SCAN predicts that PdPtGe in P6_3mc (biaxially strained by +2.4% in the (0001) plane, cell otherwise fixed) has a density of states within about 0.2 eV of the Fermi level of 0.354 states/eV per atom.